DFT results

EtNH2 adsorbed on Si(100)-(2×1), with one Cl on each dimer atom, molecular adsorbate, areal density 0.85 nm⁻² by r2SCAN+rVV10 → deformation energy of the surface 1.60 eV, deformation energy of the adsorbate 0.06 eV, interaction energy of the deformed adsorbate and surface -2.14 eV, nonlocal dispersion term of the adsorption energy -0.34 eV